Calculated properties

Crystal; Space group; Theory; Allen–Dynes logarithmic average frequency [meV]; Clean-limit London penetration depth [nm]; Intrinsic coherence length ξ_0 [nm]; Spread of SC gap Δ(k) over the FS [%]; Product λ⟨ω²⟩ of EPC constant and mean square phonon frequency [meV²]
IrGaGe; #8; PBEsol; 10.8; 48; 402; 28; 133